Calculated properties

trigonal Mg<sub>2</sub>ZnO<sub>3</sub> (P3m1), aluminum atom occupying a magnesium lattice site (site 3 of 4), 25% Al doping | LDA+U | computed occupied-unoccupied gap 0.000 eV
face-centered cubic Au(001), thickness t = 10.3 Å | DFT-PBE (remark: doubtful: it includes the strain energy of another functional's geometry) | surface energy per unit area 0.86 J m-2; vs experimental value: Au (Fm-3m): mean surface energy = 1.41 J/m² (at melting point, in vacuum, zero creep)
ZnTiO<sub>2</sub>Cl<sub>2</sub>, isolated sheet | DFT-PBE (remark: doubtful) | E<sub>vac</sub> − E<sub>VBM</sub> 7.52 eV
orthorhombic WP<sub>2</sub> (Cmc2<sub>1</sub>), neutral vacant phosphorus site (5-fold site), 36-site supercell, μ_P at the P-rich limit | DFT-PBE | defect formation enthalpy ΔH<sub>f</sub> 3.11 eV
monoclinic ScAlO<sub>3</sub> (C2/m) | DFT-PBE (remark: doubtful: it includes the strain energy of another functional's geometry) | formation enthalpy -3.23 eV/atom
trigonal CdHgTe<sub>2</sub>(11-20) (P3m1), thickness t = 9.2 Å | DFT (LDA) | electron affinity χ 4.39 eV
hexagonal TaNbC<sub>2</sub>(11-20) (P-6m2), thickness t = 4.7 Å | MACE-MPA-0 (machine-learned potential) | surface energy per unit area 2.79 J m-2
monoclinic HfZr<sub>2</sub>Ti<sub>2</sub>N<sub>5</sub> (Cm), neutral vacant titanium site (site 1 of 2), 30-atom host supercell, chemical potentials taken from the elemental phases | DFT-r2SCAN | defect formation enthalpy ΔH<sub>f</sub> 2.22 eV
In₃TeSeS (Cm) | PBE+D3(BJ) | lattice parameter a 17.09 Å | lattice parameter b 4.087 Å | unit cell dimension c 12.77 Å | crystallographic density D<sub>x</sub> 5.284 g/cc | ⟨d<sub>NN</sub>⟩ 2.636 Å | interaxial angle β in the conventional cell 124.8 degrees
monoclinic InAl<sub>4</sub>Sb<sub>5</sub> (Cm), tin atom occupying an aluminum lattice site (site 3 of 4), 1 of 12 replaced | DFT-PBE (remark: doubtful: it includes the strain energy of another functional's geometry) | substitution energy 0.87 eV
Cs2KRbS6 (Cm), (010) surface, 15.3 Å film | PET-MAD-S 1.6 (machine-learned potential) | surface energy per unit area 0.26 J m-2
rhombohedral InAlCTe (R3m), neutral vacant carbon site, 28-atom host supercell, chemical potentials taken from the elemental phases | PET-OMat-S (machine-learned potential) | defect formation enthalpy ΔH<sub>f</sub> -0.55 eV
TiNiSi<sub>2</sub>, (100)-oriented film, ≈8-Å-thick layer, indices in the ordered crystal's lattice basis | DFT (LDA) | vacuum work function 4.38 eV
Ga2SeS (P-3m1), sheet, 1 layer | optB88-vdW (remark: doubtful) | E<sub>vac</sub> − E<sub>VBM</sub> 6.44 eV
CaC2-II (C2/c), (010) surface, 4.1 Å film | DFT-PBEsol | electron affinity χ 2.57 eV
rhombohedral VCl<sub>3</sub> (R-3), isolated sheet, 2-layer | PBE+D3(BJ) | energy of cleavage 0.24 J m-2